DFT results

Within r2SCAN on HSE06 geometries, the (F_N–Al_Ga) defect complex in GaN (charge +1, spin 1/2, about Cs symmetry, nucleus: Al with 1 F at 1.81 Å and 3 N at 1.85 to 1.86 Å, part of the defect, 3.56 Å from the atom with the most spin) (remark: this charge is never the stable one; the isotropic part lacks core polarization) is found to have a ²⁷Al Fermi contact coupling A_iso of 1.97 MHz and a b(²⁷Al) = (A∥ − A_iso)/2 of 1.33 MHz. The Rh_Si defect in 3C-SiC (net spin moment: 1 μB for charge 0, 2 μB for charge -1) was studied in HSE06, where its mass-weighted lattice relaxation ΔQ between the 0 and -1 charge states equals 0.72 amu^½ Å and its largest atomic displacement between the 0 and -1 charge states equals 0.06 Å.